DFT results

At the ωB97M-V//r2SCAN+rVV10 level, AsH3 adsorbed on dried amorphous SiO2, with strained, exposed Si and 1.4 free OH per nm² (1.45 nm² cell) (remark: not checked against measurements; one patch of a glass that a learned potential made; the slab has a lower form) shows a molecular adsorption energy (negative if bound) of -0.36 eV.

At the PBE0-D3(BJ)/SMD//B3LYP-D4 with 12 explicit outer waters level, the aqueous-phase ligand substitution [Cu(H$_2$O)$_6$]²⁺ + C$_2$H$_3$O$_3$⁻ → [Cu(C$_2$H$_3$O$_3$)(H$_2$O)$_4$]⁺ + 2 H$_2$O (ligand, in any protonation state: glycolate) (remark: the same calculation in ωB97M-V/SMD missed its lab check; the method's mean absolute error on like measurements is 2.2 log units) shows a lg K for complex formation at 25 °C of 8.3.

At the HSE06 level, a single silicon vacancy near the boundary between SiO$_2$ and (001) Si$_{0.75}$Ge$_{0.25}$ epitaxially strained to Si (0.6 Å from interface 2 on the Si$_{0.75}$Ge$_{0.25}$ side, at a site with 2 O and 2 Si nearest neighbours) (remark: one site in one model) shows a total spin magnetisation in charge state -2 of 0.00 μB and a shortest O–Si separation across the vacancy, charge state -2 of 1.64 Å.

At the ωB97M-V//ωB97X-D3(BJ) level, gaseous HfCl3I (name: trichloroiodohafnium) shows a Hf(5d) character of the attached electron's orbital at the anion's equilibrium geometry of 61 %, a Hf(6s) character of the attached electron's orbital at the anion's equilibrium geometry of 16 %, a Cl(3p) character of the attached electron's orbital at the anion's equilibrium geometry of 8 %, an I(5p) character of the attached electron's orbital at the anion's equilibrium geometry of 5 %, a fraction of the relaxed anion's excess-electron orbital outside the occupied free-atom shells of 10 % and an excess-electron orbital RMS radius (optimised anion) of 1.8 Å.

At the DD-r2SCAN level, palladium at the silicon position (Pd$_\text{Si}$) in β-trisilicon tetranitride (lowest formation energy configuration for each q) (remark: the supercell may bias an open shell's anisotropy; not checked against measurements) shows a ∂E^f/∂ε$_{biax}$, (001) plane, tensile ε > 0, q = -2, E$_F$ = VBM of -255 meV/%, a dE_f/dε for uniaxial stress ∥ [100] (ε > 0 in tension, q = -2, E$_F$ = E$_{VBM}$, min. over orientations) of -117 meV/% and a strain coefficient of the formation energy (tension positive) for uniaxial loading along [100] with free lateral relaxation, most positive over orientations, charge -2, Fermi level at E$_V$ of -10 meV/%.

According to harmonic transition-state theory on RPBE//rev-vdW-DF2, the reaction Ti(N(CH3)2)2* + H* → Ti(N(CH3)2)* + HN(CH3)2* on Si/Ti-terminated Ti5Si3(0001) (remark: the program warned about an electronic state; its magnetic state may differ from rev-vdW-DF2's; the saddle is only one stage's, and another may be higher; DFT didn't follow the whole path) has a log10 of the reverse reaction rate per site in s⁻¹ at unit coverages and 300 °C of 8.7.

At the PBEsol level, polar orthorhombic (Pca21) HfO2 with Al on 6.25% of the cation sites, compensating vacancies on 1.56% of the O sites and uncompensated vacancies on 3.12% of the O sites (stress-free, one quasi-random Hf30Al2O61 cell) (remark: not checked against measurements) shows an a lattice parameter of 5.208 Å, a b lattice parameter of 4.989 Å and a cell parameter c of 5.009 Å.

According to r2SCAN on HSE06 geometries, substitutional oxygen (O$_\text{C}$) in cubic carbon (C) (No. 227) (charge +1, spin 1/2, about C3v symmetry, nucleus: C with 4 C at 1.48 to 1.54 Å, 1.48 Å from the atom with the most spin, mean of 3 alike) (remark: in a test radical the isotropic part was over 25% off the all-electron value) has an isotropic ¹³C hyperfine coupling constant of -28.1 MHz and a dipolar ¹³C hyperfine coupling constant T (A∥ = a$_{iso}$ + 2T) of 1.15 MHz.

At the DD-PBE0 on HSE06 geometries level, substitutional copper (Cu$_\text{Si}$) in diamond cubic elemental silicon (No. 227) (charge +1, spin 1, about C3v symmetry, nucleus: Si with 4 Si at 2.35 to 2.38 Å, 5.87 Å from the atom with the most spin, mean of 3 alike) (remark: the ground state is unsure) shows an atomic spin population (Voronoi partitioning) of 0.022 electrons.

According to r²SCAN, wurtzite AlN with Sc on 41.7% of the cation sites ((0001) film at +2% biaxial strain, one quasi-random Al28Sc20N48 cell, uniform polarization reversal through the layered hexagonal structure) (remark: the same calculation in r2SCAN+rVV10 missed its lab check; real films switch at far lower fields) has an E$_c$ (intrinsic, max. path slope, forward) of 10.5 MV/cm and an intrinsic coercive field for backward switching, from the steepest slope of the energy path of 10.8 MV/cm.

According to B3LYP-D4/C-PCM, the first transition state in the aqueous cleavage of the Si-Ge bond of Si(GeH3)3-GeH3 (a cluster model of SiGe) by HF (3 further explicit waters, etchant at 1 mol/L, associative path; at this point: Si-F forms and 2 H transfers) has a Si–Ge_LG distance (LG: leaving group) of 2.599 Å, a magnitude of the imaginary frequency ν‡ of 62 cm⁻¹, a length of the partially formed Si-F bond of 1.797 Å and an attack angle relative to the bond to the leaving group of 179 °.

According to LDA, wurtzite AlN with Ca on 12.5% of the cation sites and compensating vacancies on 4.17% of the N sites (no applied stress, one SQS realization with cell contents Al$_{42}$Ca$_6$N$_{46}$) (remark: the same calculation in r2SCAN+rVV10 missed its lab check) has a thickness-mode electromechanical coupling coefficient kt² of 10.8 %.